{"compound": "Pb4CdSe3Te2", "space_group": "Cm", "method": "DFT-PBE", "transverse sound velocity vt of the polycrystalline aggregate [km s⁻¹]": 1.314, "θD^el [K]": 140.7}
{"compound": "Cu2AgAl", "space_group": "Fm-3m", "system": "on the lattice of Cu2NiAl", "method": "DFT-PBE", "electronic DOS in a window of about ±0.2 eV centered on the Fermi energy [states/eV per atom]": 0.244, "average electron speed at the Fermi level [10⁵ m/s]": 12.86}